Mg3B4O in R-3m
functional: phonons alone in PBEsol, at 300 K
electron mean free path at 300 K: 12.5 nm

BaCd2Zn2Se4S in P-4m2, tetragonal
functional: HSE06
computed bandgap energy: 2.32 eV

Cs7Pb7BiO12 in R3, temperature: 300
functional: Boltzmann equation in PET-MAD, on a structure that the potential relaxed and DFT didn't
mean frequency-normalised phonon linewidth at 300 K from MLIP-based Boltzmann transport: 9.68 %

Ag2Au in Immm, orthorhombic
functional: r2SCAN
mass density: 13.17 g/cm^3
energy above the convex hull of competing phases: 0 meV/atom
atomisation energy per atom: 3.12 eV per atom
density of states at the Fermi energy: 0.24 per eV per atom

K2CaSiS4 in Pc, monoclinic
functional: HSE06
enthalpy of formation: -1.40 eV per atom

Pd4BH2 in Cmmm, orthorhombic
functional: PBEsol with the coupling to phonons
Sommerfeld coefficient: 5.31 mJ/(mol K²)

Ba2Sn in Fm-3m, (111) surface
functional: r2SCAN+rVV10
ionization potential (IP): 2.23 eV

YZnPO in R-3m
functional: HSE06
magnetic moment per atom: 0.00 μB/atom

MnFe2TiO6 in R3, start: r²SCAN
functional: spin-polarised G₀W₀@r2SCAN
lowest empty d level relative to the conduction band minimum (G0W0 on top of r²SCAN): 0.00 eV

Cu5Te4 in P3m1
functional: r2SCAN
enthalpy of formation: -0.01 eV per atom

Pt6GaAl in Fm-3m
functional: Meep, on r2SCAN
wire-grid extinction ratio (ER) at λ = 193 nm: 23.7 dB
TM transmittance of the wire-grid polarizer at 193 nm: 28 %

Pd3AuSb6Te2 in R-3, rhombohedral
functional: r2SCAN
bulk modulus: 88 GPa

OsTc3N2 in P63/mmc
functional: time-dependent r2SCAN
TDDFT principal electron energy-loss peak position: 30.8 eV

CeHfO4 in I41/a, tetragonal
functional: r2SCAN
cell volume per atom: 12.4 A^3/atom

Rb2MgGeTe4 in C2
functional: DD-r2SCANH with spin-orbit coupling
computed bandgap energy: 2.35 eV

ZnNi4O8 in P63mc, hexagonal
functional: r2SCAN+U
magnetic moment per atom: 0.15 μB/atom

Rh2Zn3 in I4/mmm, tetragonal
functional: r2SCAN
ρ(300 K): 8.3 uOhm cm

InSiAs in Imm2, orthorhombic, temperature: 300
functional: Boltzmann equation in the hybrid HSE06
HSE06-BTE ⟨κl⟩ at 300 K: 18.93 W/m-K
HSE06-BTE phonon thermal conductivity at 300 K, minimised over all directions: 15.20 W/m-K
lattice thermal conductivity anisotropy ratio κ_max/κ_min at 300 K (BTE, HSE06): 1.56
HSE06-BTE average phonon linewidth normalized by frequency at 300 K: 0.53 %
wave-like tunneling fraction of κL at 300 K from the Boltzmann transport equation with HSE06: 0.22 %

Bi5Pd2Ge3Sb5O30 in P312, trigonal
functional: HSE06
computed smallest valence-to-conduction band separation at the same k-point: 2.49 eV

MgCdZnAs2 in I41/acd
functional: r2SCAN
enthalpy of formation: -0.39 eV per atom

Ni2FeS3 in Pmmn, orthorhombic
functional: r2SCAN
G: 19 GPa
Young's modulus: 46 GPa

Rb3C6F2 in R-3m, rhombohedral
functional: r2SCAN
magnetic moment per atom: 0.00 μB/atom

Ni3GaB in Pm-3m, (100) surface, no spin
functional: r2SCAN
surface energy γ: 1.30 J/m²

Zn3FeTi4O12 in R3
functional: r2SCAN
G: 78 GPa
Young's modulus: 207 GPa

stannite-type Cu2HgSiTe4
functional: strained cells' stresses (r2SCAN+rVV10)
longitudinal elastic stiffness given to AMSET: 89 GPa

Ca2CrRe2O12 in Pba2, orthorhombic
functional: r2SCAN
computed smallest valence-to-conduction band separation at the same k-point: 2.55 eV

LuNiO3 in Pnma, double counting: following, bands: r2scan, kelvin: 600, wavelength: 5000
functional: r2SCAN+DMFT at 600 K with no U on the anions, paramagnetic, from the conductivity under 0.5 eV
effective plasma frequency ωp from the DMFT optical spectral weight below 0.5 eV: 2.41 eV

cubic thulium dihydride
functional: PBEsol
mass density: 8.94 g/cm^3
energy above the convex hull of competing phases: -23 meV/atom
density of states at the Fermi energy: 0.20 per eV per atom
measured: density 8.61 g/cm³ (fluorite)

Ca2MgN2 in P21/c, monoclinic, (100) surface
functional: r2SCAN
ionization potential (IP): 2.08 eV

Cs2PbSi in I-4c2, tetragonal
functional: r2SCAN
enthalpy of formation: -0.26 eV per atom

Au3Si4P4H in Cmc21, orthorhombic
functional: r2SCAN
G: 33 GPa
Young's modulus: 84 GPa

Tl3Ir5Te10 in C2/m, monoclinic
functional: r2SCAN
mass density: 8.94 g/cm^3
energy above the convex hull of competing phases: 58 meV/atom
atomisation energy per atom: 3.87 eV per atom
density of states at the Fermi energy: 0.26 per eV per atom